Simulation summary

We ran r2SCAN+rVV10 on adsorbed CO2 on a bare monoclinic HfO2 (-111) surface (molecularly adsorbed at 0.76 per nm²) and found that its shortest bond from adsorbate C to surface Hf is 2.52 Å, its shortest bond from adsorbate O to surface Hf is 2.20 Å, its shortest bond from adsorbate C to surface O is 1.33 Å and its largest change in C-O bond length on adsorption is 0.108 Å.